DFT results

| formula | symmetry | system | functional | remark | result |
|---|---|---|---|---|---|
| a-HfO2 with a surface OH coverage of 6.7 per nm² | - | reaction O-H* + MoCl5 → O-MoCl4* + HCl, 1.19 nm² slab cell, gas phase at 10 Pa | transition-state theory on rev-vdW-DF2//r²SCAN+rVV10 | not checked against measurements; one patch of a glass that a learned potential made; other bonds change too; with estimated vibrations | Ea for desorption of the gaseous product (Arrhenius, 250 °C) 0.46 eV; log10 of the rate coefficient for desorption of the gaseous product in s⁻¹ at 250 °C 12.4 |
| initially unpassivated rhodium (111) surface with hydrogen adsorbed to an areal density of 4.0 atoms/nm² | - | reaction H(g) → H(surface), simulation cell with a 0.75 nm² cross-section parallel to the surface | rev-vdW-DF2//r²SCAN+rVV10 | r2SCAN+rVV10 missed its lab check; r2SCAN+rVV10's magnetism here may be an artefact | mean ΔE_rxn from zero up to this coverage -2.95 eV |
| copper (Cu) | Fm-3m | step running along the [011] direction on the (100) facet, one atomic layer in height, derived from (11 -1 1) without reconstruction, steps separated by terraces of width 13.9 Å | DFT-PBEsol | the same calculation in r2SCAN+rVV10 missed its lab check | ledge formation energy per edge repeat unit 161 meV; step energy per unit length 63.8 meV/Å |
| NaCl-type MgO with 8 Be substituted for Mg per 16 formula units | - | most favorable arrangement found, cell and ions relaxed, space group P1, referred to pseudo-cubic axes a ≤ b ≤ c | DFT (LDA) | not checked against measurements; the rock-salt cell is probably only metastable; the rock-salt cell is far from its ideal form; includes local shifts around the defects | mean polar off-centring of magnesium along the a axis 0.033 angstrom; average polar displacement of Mg along b 0.078 angstrom; average polar shift of Mg in the c direction 0.173 angstrom; ionic polarisation (point-charge model, formal valences) 37.1 μC cm⁻² |
| the gas-phase reaction BH2Et → BHEt + H | - | - | a collision-limit estimate on ωB97M-V//PBE0-D3(BJ) | not checked against measurements | log10(k∞,max/s⁻¹) at 200 °C -31.6; log10(k∞,max/s⁻¹) at 300 °C -23.1; log10(k∞,max/s⁻¹) at 400 °C -17.1 |
| beta-Si3N4 | P63/m | Re on Si's site, net spin 1 μB at charge -2 and 0 μB at charge -3 | DFT-r2SCAN | one charge is never the lowest (negative U) | ΔQ (-2/-3) 2.17 amu^½ Å; ΔR_max between charge states -2 and -3 0.14 angstrom |
| neutral Cu atom interacting with a neutral Pd atom in vacuum | - | lowest-energy state found, classical scattering from the repulsive branch, as a function of c.m. collision energy | scalar-relativistic PBE0 | not checked against measurements | transport cross section at 100 eV 4.10 Å²; transport cross section at 300 eV 2.58 Å²; transport cross section at 1000 eV 1.42 Å²; transport cross section at 3000 eV 0.780 Å² |
| neutral Ni atom interacting with a neutral Ru atom in vacuum | - | collision: head-on, energy: CM frame, electronic state: lowest found | scalar-relativistic CCSD(T) | not checked against measurements; less sure, as one determinant describes the pair poorly | minimum approach distance at an energy of 30 eV 1.253 angstrom; minimum approach distance at an energy of 100 eV 1.020 angstrom; minimum approach distance at an energy of 300 eV 0.807 angstrom |